Computed values

According to RPBE//r²SCAN+rVV10, the reaction Ru(tmm)(CO)3 → C7H5O3Ru* + H* (by C-H scission, with the H going to the surface's N; Ru(tmm)(CO)3 = tricarbonyl(trimethylenemethane)ruthenium) on clean TiN(100) surface (1.16 nm² supercell) (remark: r2SCAN+rVV10 missed its lab check on barriers) has a transition-state energy relative to the adsorbed state of 1.25 eV and a TS energy relative to separated reactants of 1.87 eV.